DFT results

With LDA, we obtain for TiTaFeRh (#216) a magnetic moment per atom of 0.20 μ_B/atom. With r2SCAN, we obtain for Ni₂Cu₅ (#15) a mean atomic volume of 11.1 Å³ per atom. Calculations on Pb₃STeSe (#12) (biaxially strained by +2.4% in the (100) plane, cell otherwise fixed) with r2SCAN+rVV10 yield a conduction-band effective mass of 0.16 mₑ. Calculations on fergusonite GdNbO₄ (+3% isotropic strain within the (001) plane) with PBEsol+U yield a magnetic moment per atom of 1.17 μ_B/atom. Calculations on CdPb₄Se₅ (#139) with r2SCAN yield a Debye temperature derived from elastic moduli of 194.2 K. Calculations on WV₂C (#63) (constrained to the NbV₂C lattice) with PBEsol yield a DOS within ~0.2 eV of EF of 0.515 states/eV per atom. Calculations on CsTmS₂ (#166) (-1% isotropic strain within the (0001) plane) with PBEsol (remark: doubtful: the reference from which the result counts may be unsound) yield a strain energy of -6.981 meV/atom. With PBEsol+DMFT, we obtain for TiCoPtZn (#216) (constrained to the TiCoNiZn lattice) a highest long-lived on-site d-electron moment in the paramagnetic (PM) phase of 0.508 μB, a maximum instantaneous local moment of a d shell of 1.592 μB and a m*/m_band of 1.736.